We ran LDA on a 2D slab of Ge$_2$BiSb$_3$Te$_8$ [Pm] (2L) (remark: doubtful) and found that its WF is 5.18 eV.

We ran HSEsol on a (100)-oriented surface of HfSiSe (hafnium silicon selenide) [P4/nmm] (thickness t = 3.6 Å) (remark: doubtful) and found that its WF is 4.66 eV.